| Compound | Symmetry | System | Theory | Result |
|---|---|---|---|---|
| antiperovskite Sc3InB | Pm-3m | spin-orbit: if heavy | r²SCAN | logarithmic average phonon frequency ω_log in r2SCAN, including any spin-orbit correction 21.7 meV; clean-limit London penetration depth (r2SCAN, with any spin-orbit correction) 89 nm; r2SCAN superconducting coherence length in the clean limit, including any spin-orbit correction 60 nm; superconducting gap variation across the Fermi surface (r2SCAN, SOC-corrected where applicable) 48 %; λ_ep⟨(ħω)²⟩ in r²SCAN, including any correction for spin–orbit coupling 603 meV² |
| MgY2La | R-3m | spin-orbit: if heavy | r²SCAN | logarithmic average phonon frequency ω_log in r2SCAN, including any spin-orbit correction 7.7 meV; clean-limit London penetration depth (r2SCAN, with any spin-orbit correction) 88 nm; r2SCAN superconducting coherence length in the clean limit, including any spin-orbit correction 117 nm; superconducting gap variation across the Fermi surface (r2SCAN, SOC-corrected where applicable) 72 %; λ_ep⟨(ħω)²⟩ in r²SCAN, including any correction for spin–orbit coupling 73 meV² |
| GaVRu2 | Fm-3m | spin-orbit: if heavy | r²SCAN | logarithmic average phonon frequency ω_log in r2SCAN, including any spin-orbit correction 23.3 meV; twice the first moment of the Eliashberg function α²F(ω) 71 meV² |
| In4O | P-3m1 | spin-orbit: if heavy | r²SCAN | logarithmic average phonon frequency ω_log in r2SCAN, including any spin-orbit correction 6.1 meV; clean-limit London penetration depth (r2SCAN, with any spin-orbit correction) 41 nm; r2SCAN superconducting coherence length in the clean limit, including any spin-orbit correction 199 nm; superconducting gap variation across the Fermi surface (r2SCAN, SOC-corrected where applicable) 27 %; λ_ep⟨(ħω)²⟩ in r²SCAN, including any correction for spin–orbit coupling 83 meV² |
| Zr2Sc | R-3m | spin-orbit: if heavy | r²SCAN | logarithmic average phonon frequency ω_log in r2SCAN, including any spin-orbit correction 12.9 meV; clean-limit London penetration depth (r2SCAN, with any spin-orbit correction) 82 nm; r2SCAN superconducting coherence length in the clean limit, including any spin-orbit correction 21 nm; superconducting gap variation across the Fermi surface (r2SCAN, SOC-corrected where applicable) 51 %; λ_ep⟨(ħω)²⟩ in r²SCAN, including any correction for spin–orbit coupling 210 meV² |
| AlSi2 | I4_1/amd | spin-orbit: if heavy | r²SCAN | logarithmic average phonon frequency ω_log in r2SCAN, including any spin-orbit correction 16.7 meV; clean-limit London penetration depth (r2SCAN, with any spin-orbit correction) 52 nm; r2SCAN superconducting coherence length in the clean limit, including any spin-orbit correction 1286 nm; λ_ep⟨(ħω)²⟩ in r²SCAN, including any correction for spin–orbit coupling 332 meV² |
| In2NbTi2Ca | P4/mmm | spin-orbit: if heavy | r²SCAN | logarithmic average phonon frequency ω_log in r2SCAN, including any spin-orbit correction 14.1 meV; clean-limit London penetration depth (r2SCAN, with any spin-orbit correction) 67 nm; r2SCAN superconducting coherence length in the clean limit, including any spin-orbit correction 202 nm; superconducting gap variation across the Fermi surface (r2SCAN, SOC-corrected where applicable) 57 %; λ_ep⟨(ħω)²⟩ in r²SCAN, including any correction for spin–orbit coupling 173 meV²; B_c(0 K) 19 mT |
| CdRh4Y | F-43m | spin-orbit: if heavy | r²SCAN | logarithmic average phonon frequency ω_log in r2SCAN, including any spin-orbit correction 11.9 meV; clean-limit London penetration depth (r2SCAN, with any spin-orbit correction) 59 nm; superconducting coherence length in the clean limit 104 nm; superconducting gap variation across the Fermi surface (r2SCAN, SOC-corrected where applicable) 22 %; λ_ep⟨(ħω)²⟩ in r²SCAN, including any correction for spin–orbit coupling 138 meV² |
| Sc5MgS6 | P-3m1 | spin-orbit: if heavy | r²SCAN | logarithmic average phonon frequency ω_log in r2SCAN, including any spin-orbit correction 17.6 meV; clean-limit London penetration depth (r2SCAN, with any spin-orbit correction) 60 nm; r2SCAN superconducting coherence length in the clean limit, including any spin-orbit correction 71 nm; superconducting gap variation across the Fermi surface (r2SCAN, SOC-corrected where applicable) 47 %; λ_ep⟨(ħω)²⟩ in r²SCAN, including any correction for spin–orbit coupling 309 meV² |
| YMg4Nb3 | P4/mmm | spin-orbit: if heavy | r²SCAN | logarithmic average phonon frequency ω_log in r2SCAN, including any spin-orbit correction 14.7 meV; clean-limit London penetration depth (r2SCAN, with any spin-orbit correction) 73 nm; r2SCAN superconducting coherence length in the clean limit, including any spin-orbit correction 185 nm; superconducting gap variation across the Fermi surface (r2SCAN, SOC-corrected where applicable) 95 %; λ_ep⟨(ħω)²⟩ in r²SCAN, including any correction for spin–orbit coupling 177 meV² |
| Nb5ScC6 | C2/m | spin-orbit: if heavy | r²SCAN | logarithmic average phonon frequency ω_log in r2SCAN, including any spin-orbit correction 30.0 meV; clean-limit London penetration depth (r2SCAN, with any spin-orbit correction) 49 nm; r2SCAN superconducting coherence length in the clean limit, including any spin-orbit correction 66 nm; superconducting gap variation across the Fermi surface (r2SCAN, SOC-corrected where applicable) 23 %; λ_ep⟨(ħω)²⟩ in r²SCAN, including any correction for spin–orbit coupling 1265 meV² |
| ZrSc2BC3 | P4/mmm | spin-orbit: if heavy | r²SCAN | logarithmic average phonon frequency ω_log in r2SCAN, including any spin-orbit correction 41.0 meV; λ_ep⟨(ħω)²⟩ in r²SCAN, including any correction for spin–orbit coupling 832 meV² |
| VTiC2 | R-3m | spin-orbit: if heavy | r²SCAN | logarithmic average phonon frequency ω_log in r2SCAN, including any spin-orbit correction 36.7 meV; defect-free London length λ_L 51 nm; r2SCAN superconducting coherence length in the clean limit, including any spin-orbit correction 85 nm; superconducting gap variation across the Fermi surface (r2SCAN, SOC-corrected where applicable) 63 %; λ_ep⟨(ħω)²⟩ in r²SCAN, including any correction for spin–orbit coupling 1271 meV² |
| InCdNi2 | Fm-3m | spin-orbit: if heavy | r²SCAN | logarithmic average phonon frequency ω_log in r2SCAN, including any spin-orbit correction 10.8 meV; twice the first moment of the Eliashberg function α²F(ω) 52 meV² |
| RuYbSi3 | I4mm | spin-orbit: if heavy | Eliashberg theory (on r2SCAN's linear response, with PBEsol's spin-orbit correction) | logarithmic average phonon frequency ω_log in r2SCAN, including any spin-orbit correction 15.9 meV |
| V3Ti2C5 | R-3m | spin-orbit: if heavy | r²SCAN | logarithmic average phonon frequency ω_log in r2SCAN, including any spin-orbit correction 27.8 meV; clean-limit London penetration depth (r2SCAN, with any spin-orbit correction) 69 nm; r2SCAN superconducting coherence length in the clean limit, including any spin-orbit correction 15 nm; superconducting gap variation across the Fermi surface (r2SCAN, SOC-corrected where applicable) 72 %; λ_ep⟨(ħω)²⟩ in r²SCAN, including any correction for spin–orbit coupling 1405 meV² |